formula  system  theory  remark  shortest bond length O-Hf [Å]  longest bond length O-Hf [Å]
fluorinated monoclinic HfO2(-111), with 18.3 F per nm²  surface O atom (bonded to 3 Hf; 3.2 Å below the adsorbate-free surface's top heavy atom; one of 3 alike) beside intact adsorbed HfCp(NMe2)3, coverage 0.76 per nm²  r2SCAN+rVV10  the surface is metastable, as it has a lower form; a bond of the surface opens  2.05  2.18